Computed values

[r2SCAN] titanium tin oxide TiSnO₄ in I4₁/amd: lowest zone-centre optic mode frequency (negative when imaginary) = -124.1 cm^-1
[r2SCAN+rVV10] Ta-Nb-Ru-Pt compound TaNbRu₄Pt₂ in I4/mmm: electronic DOS in a window of about ±0.2 eV centered on the Fermi energy = 0.722 states/eV per atom